First-principles data

GaB₃N₂As₂ (P-6m2), at the lattice parameters of AlB₃N₂As₂ by LDA -> near-Fermi-level density of states (DOS, window half-width ≈ 0.2 eV) 0.214 states/eV per atom
Sr₂CoSbO₆ (I4/m), at the lattice parameters of Sr₂CoBiO₆ by GGA-PBEsol -> magnetic moment per atom 0.39 μB per atom
ordered Ta₀.₇₅Nb₀.₂₅ (Cmcm) by GGA-PBEsol -> ΔH_f 0.00 eV per atom
IrAgS₄ (P2/m) by GGA-PBEsol (remark: without LO-TO splitting) -> maximum zone-center phonon frequency (no LO-TO splitting) 433 1/cm